Compound	Symmetry	System	Method	Remark	Result
SnSi5C6	R3	neutral Si vacancy (site 3 of 3), 24-atom cell	DFT-PBE	doubtful: the moment doesn't fit the electron count, so bands are partly filled on this k-mesh	calculated maximum bandgap in the neighbourhood of the Fermi energy 1.684 eV; calculated gap between the highest occupied and lowest unoccupied levels 0.000 eV
rhenium (Re)	P6₃/mmc	neutral Re vacancy (site 1 of 2), 36-site supercell	DFT-PBE	-	mean outward NN displacement Δr around the defect -0.018 angstrom; largest displacement of a host atom 0.044 angstrom
LiPd4AgAl2	R-3m	Cu substituting for Ag, 1 in 4	PET-OMat-S (machine-learned potential)	-	substitution energy E_sub -0.4 eV
NiRuZrSi₂	I4̄m2	-	SevenNet-0 (machine-learned potential)	-	incompressibility 171 GPa
ZrSiC₂	R3m	N on the C site (3-fold site), sublattice concentration 1/14	DFT-PBEsol	-	cell parameter a 3.265 angstrom; unit-cell edge length c 16.98 angstrom; doped-site bond distance d_avg, averaged over the 3 nearest neighbours 1.970 angstrom; relative variation of the volume per atom -0.707 %
hcp zinc metal(101̄0) surface	-	thickness t = 9.0 Å	DFT-PBEsol	-	avg. NN distance rNN 2.586 angstrom; geometric slab thickness excluding atomic radii 6.993 angstrom; minimum interatomic distance 2.586 angstrom
ZrHfSeS₃	-	sheet	DFT-PBE	-	EA 5.2 eV
LaBi2FeO6	R3	neutral Bi vacancy (site 1 of 2), 30-atom cell	DFT-PBE	doubtful: the moment doesn't fit the electron count, so bands are partly filled on this k-mesh	net spin magnetization integrated over the cell 11.24 μB; largest atomic spin magnetic moment 4.116 μB
Hg₅Se₂Te₃(100) surface	Imm2	thickness t = 4.6 Å	DFT-PBE	-	EA 4.0 eV
InAlP₆O₁₈	P1	-	mBJ	doubtful	harmonic mean of the directional hole effective masses 3.711 m_0
iridium(IV) oxide (IrO₂)	P4₂/mnm	(100) surface plane, thickness t = 9.1 Å	DFT-PBE	-	γ_surf 1.9 J/m²
InGaAlAs3	Imm2	-	MACE-MPA-0 (machine-learned potential)	-	volume per atom 25 Å3/atom